DFT results

With DFT-PBEsol, we obtain for KPN2 (space group Fd-3m) a wavenumber of the lowest-lying optical phonon at the Brillouin zone centre (negative if imaginary) of -236.7 cm⁻¹, a relative permittivity ε<sub>r</sub> (electronic contribution, averaged over directions) of 4.205, a directionally averaged long-wavelength refractive index of 2.051 and a linear birefringence (e-ray index minus o-ray index) of 0.000.